Simulation summary

Q: What does HSE06 give for a film with its surfaces parallel to the (110) planes of Pd2InAl (≈9 Å thick, Al → Ga substitution at the outermost Al sites)?
A: The calculated band gap Eg is 0.0 eV.

Task: estimate the HSE06 result for Nb6GaGe (Pm-3).
Answer: calculated band gap Eg 0.0 eV

Q: What does HISS+SOC give for the CdSiN2(110) surface (I-42d) (16.9 Å thin film)?
A: The calculated band gap Eg is 3.4 eV.

Task: estimate the HSE06 result for the (110) surface of Sc4CoCu3 (P4/mmm) (8.9 Å film).
Answer: calculated band gap Eg 0.0 eV

Q: What does HSE06 give for Sc2MoGa5 (I4mm)?
A: The calculated band gap Eg is 0.0 eV.

Q: What does HSE06 give for the MgCuP(110) surface (F-43m) (4.1 Å thin film)?
A: The calculated band gap Eg is 1.2 eV.

Experiment gives bulk AgSbTe2 (rocksalt, Fm-3m) a band gap of 0.01 eV.
Q: What does HSE06 give for the silver antimony telluride(010) surface (C2/m) (4.3 Å thin film)?
A: The calculated band gap Eg is 1.2 eV.

Task: estimate the HSE06 result for SrCaF2 (R-3m).
Answer: calculated band gap Eg 0.0 eV

Task: estimate the GGA-PBEsol result for SrAuP (Immm).
Answer: calculated band gap Eg 0.0 eV

Task: estimate the HSE12s result for SrCaMgPSb (Cmc21).
Answer: calculated band gap Eg 1.4 eV

Task: estimate the HSE06 result for a (110) film of MnPt2Al (about 12 Å thick, with In for the outermost Al).
Answer: calculated band gap Eg 0.0 eV

Q: What does DSH give for NaRhSe2 (R-3m)?
A: The calculated band gap Eg is 1.7 eV.